DFT results

| crystal | space group | system | theory | density of states within about 0.4 eV of the Fermi energy [states/eV per atom] | spin polarization near the Fermi level [%] | net magnetic moment of the simulation cell (spin only) [Bohr magnetons] | maximum local spin moment [Bohr magnetons] |
|---|---|---|---|---|---|---|---|
| AlMo₄Nb₂Ti | R3̄m | Cr_Mo (14-fold site), sublattice concentration 1/16 | r2SCAN meta-GGA | 0.920 | -0.76 | 2.3 | 2.863 |